[RPBE//rev-vdW-DF2] Al(Me-amd)Cl₂(a) → AlCl₂(a) + Me-amd(a) over RuAl(110) with Al/Ru termination, Me-amd: N,N'-dimethylacetamidinate: forward barrier E_a,fwd, referenced to the adsorbed reactant = 0.33 eV, saddle-point energy with respect to the gaseous reactant = 0.19 eV
[optB88-vdW//rev-vdW-DF2] N₂H₄* → NH₂NH* + H* step on the (211) facet of Ir precovered with 1.6 hfac per nm², 1.82 nm² cell, hfac: hexafluoroacetylacetonate (remark: the same calculation in rev-vdW-DF2 missed its lab check on clean surfaces' barriers): forward barrier E_a,fwd, referenced to the adsorbed reactant = 1.07 eV, reverse activation energy relative to the separately adsorbed products = 1.03 eV
[optB88-vdW//rev-vdW-DF2] reaction Zr(CH3)CpCl2* → ZrCpCl2* + CH3* on Al-terminated D023-ZrAl3(110) (remark: the same calculation in rev-vdW-DF2 missed its lab check): forward barrier E_a,fwd, referenced to the adsorbed reactant = 0.04 eV
[rev-vdW-DF2] the reaction Ni(CH2CHCH2)2* → Ni(CH2CHCH2)* + CH2CHCH2* on Ni/Si-terminated NiSi(010) (axes b < a < c) (remark: this method missed its lab check): forward barrier E_a,fwd, referenced to the adsorbed reactant = 0.42 eV, saddle-point energy with respect to the gaseous reactant = -3.01 eV
[rev-vdW-DF2] dissociation of SiHI₃* into SiI₃* and H* on the Si-terminated HfSi(210) surface (lattice parameters b < c < a) (remark: this method missed its lab check; an adsorbate has partly split; it probably has a faster way to split; only an estimate, as no saddle converged; further bonds break past the saddle): forward barrier E_a,fwd, referenced to the adsorbed reactant = 0.88 eV
[RPBE//rev-vdW-DF2] the reaction HCHO* → HCO* + H* on Rh(111) precovered with 1.3 hfac per nm², 1.57 nm² cell, hfac: hexafluoroacetylacetonate: forward barrier E_a,fwd, referenced to the adsorbed reactant = 0.14 eV, reverse activation energy relative to the separately adsorbed products = 0.59 eV
[rev-vdW-DF2] reaction (CH3)2NNH2* → N(CH3)2* + NH2* on Ru(0001) precovered with 1.3 dmpd per nm², 1.59 nm² cell, dmpd: 2,4-dimethylpentadienyl (remark: this method missed its lab check on clean surfaces' barriers): forward barrier E_a,fwd, referenced to the adsorbed reactant = 0.44 eV
[RPBE//rev-vdW-DF2] reaction Al(C2H5)(acac)* → Al(C2H5)* + acac* on Al/Cu-terminated θ-CuAl2(101), acac: acetylacetonate: forward barrier E_a,fwd, referenced to the adsorbed reactant = 0.97 eV
[rev-vdW-DF2] TiBr₂(ads) → TiBr(ads) + Br(ads) on C54-TiSi₂(131) (Si/Ti termination, a < b < c) (remark: this method missed its lab check; the saddle has no imaginary mode on a rigid slab): forward barrier E_a,fwd, referenced to the adsorbed reactant = 0.95 eV
[RPBE//rev-vdW-DF2] formation of cyclo[CCCHCHCH]* and H* from cyclo[CCHCHCHCH]* on the HfN(100) facet with Hf/N termination: forward barrier E_a,fwd, referenced to the adsorbed reactant = 1.70 eV
[rev-vdW-DF2] elementary step CHCNH₂* → CHCNH* + H* on the Al/Cu-terminated η2-CuAl(001) surface, with cell axes ordered b < c < a (remark: this method missed its lab check): forward barrier E_a,fwd, referenced to the adsorbed reactant = 1.44 eV, saddle-point energy with respect to the gaseous reactant = -1.19 eV
[r2SCAN+rVV10//rev-vdW-DF2] reaction Co(CH₂CHCH₂)(CO)₃* → Co(CH₂CHCH)(CO)₃* + H* on Si-terminated CoSi₂(111) precovered with 6.1 CH₂CHCH₂ per nm², A = 1.49 nm² (remark: the same calculation in rev-vdW-DF2 missed its lab check on clean surfaces' barriers; the surface itself rearranges): forward barrier E_a,fwd, referenced to the adsorbed reactant = 2.31 eV, saddle-point energy with respect to the gaseous reactant = 1.60 eV
[optB88-vdW//rev-vdW-DF2] reaction OH* → H* + O* on Ru/Si-terminated CsCl-type RuSi(110) precovered with 12.3 Si per nm², A = 0.97 nm² (remark: the same calculation in rev-vdW-DF2 missed its lab check on clean surfaces' barriers): forward barrier E_a,fwd, referenced to the adsorbed reactant = 0.68 eV, reverse activation energy relative to the separately adsorbed products = 1.96 eV, ΔΔE_TS (covered − clean, each vs. gas phase) = -1.02 eV
[RPBE//rev-vdW-DF2] the reaction AlH2(acac)* → AlH(acac)* + H* on Co(0001), acac: acetylacetonate (remark: the reactant is unbound in this method, so this means little): forward barrier E_a,fwd, referenced to the adsorbed reactant = 0.01 eV
[optB88-vdW//rev-vdW-DF2] the reaction MoO2I2* → MoO2I* + I* on Mo(110) precovered with 7.1 CH3 per nm², 1.12 nm² cell (remark: the same calculation in rev-vdW-DF2 missed its lab check on clean surfaces' barriers; the barrier may be too high, as the path starts above the reactants' lowest state; the saddle has no imaginary mode on a rigid slab; DFT didn't follow the whole path): forward barrier E_a,fwd, referenced to the adsorbed reactant = 0.80 eV, saddle-point energy with respect to the gaseous reactant = -2.43 eV, ΔΔE_TS (covered − clean, each vs. gas phase) = 3.42 eV
[optB88-vdW//rev-vdW-DF2] AlH₂(acac)(ads) → AlH₂(ads) + acac(ads) on Pt(111), acac: acetylacetonate (remark: the same calculation in rev-vdW-DF2 missed its lab check; the path may rise further; only an estimate, as no saddle converged; further bonds break past the saddle): forward barrier E_a,fwd, referenced to the adsorbed reactant = 0.11 eV, saddle-point energy with respect to the gaseous reactant = -0.24 eV
[r2SCAN+rVV10//rev-vdW-DF2] reaction Mo(N(CH3)2)4* → Mo(N(CH3)2)3* + N(CH3)2* on Si-terminated tetragonal MoSi2(112) precovered with 4.8 H per nm², A = 1.65 nm² (remark: the same calculation in rev-vdW-DF2 missed its lab check on clean surfaces' barriers; the saddle has no imaginary mode on a rigid slab; the surface itself rearranges): forward barrier E_a,fwd, referenced to the adsorbed reactant = 0.59 eV
[optB88-vdW//rev-vdW-DF2] the reaction Co(CH2CHCH2)(CO)3* → Co(CH2CHCH2)(CO)2* + CO* on Co/Si-terminated CoSi(100) precovered with 2.6 N(CH3)2 per nm², 1.56 nm² cell (remark: the same calculation in rev-vdW-DF2 missed its lab check on clean surfaces' barriers; an adsorbed state may be short-lived): forward barrier E_a,fwd, referenced to the adsorbed reactant = 0.12 eV
[rev-vdW-DF2] reaction NiO(tmeda)* → NiO* + tmeda* on Ni(111), tmeda: tetramethylethylenediamine (remark: this method missed its lab check; the saddle has no imaginary mode on a rigid slab; DFT didn't follow the whole path): forward barrier E_a,fwd, referenced to the adsorbed reactant = 1.60 eV
[rev-vdW-DF2] reaction Al(C2H5)3* → Al(C2H5)2* + C2H5* on Al-terminated γ-TiAl(110) precovered with 8.8 Cl per nm², A = 1.37 nm² (remark: this method missed its lab check on clean surfaces' barriers; the surface itself rearranges; the layer rearranges into a lower form than its reference; an adsorbed state may be short-lived; counts from the reactant's rearranged layer; the top may be too high, as its layer is in a higher form than the reactant's; the search may have missed a lower arrangement of the layer; may include a further rebuilding of the surface; the layer is metastable): forward barrier E_a,fwd, referenced to the adsorbed reactant = 0.41 eV
[optB88-vdW//rev-vdW-DF2] the reaction CH2CHNCH2* → CH2NCHCH* + H* on Al-terminated Ni2Al3(10-11) (remark: the same calculation in rev-vdW-DF2 missed its lab check): forward barrier E_a,fwd, referenced to the adsorbed reactant = 1.26 eV, saddle-point energy with respect to the gaseous reactant = -2.03 eV
[rev-vdW-DF2] reaction Sc(Me-amd)Cp2* → Sc(Me-amd)(Cp)* + (Cp)* on Al/Sc-terminated Al3Sc(111) precovered with 6.9 CH3 per nm², 2.03 nm² cell, Me-amd: N,N'-dimethylacetamidinate (remark: this method missed its lab check on clean surfaces' barriers; only an estimate, as no saddle converged): forward barrier E_a,fwd, referenced to the adsorbed reactant = 1.87 eV, saddle-point energy with respect to the gaseous reactant = 1.18 eV
[optB88-vdW//rev-vdW-DF2] surface reaction AlH(CH₃)_ads → AlH_ads + CH₃_ads on NiAl(100), Al termination (remark: the same calculation in rev-vdW-DF2 missed its lab check): forward barrier E_a,fwd, referenced to the adsorbed reactant = 0.71 eV